W6CdSiSe6 (P-6, No. 174) was studied in PBE, where its formation energy from the elements equals -0.02 eV atom⁻¹.
calcium mercury arsenide (CaHgAs) (P63/mmc, No. 194) was studied in PBE, where its volume per atom equals 24.4 Å3/atom.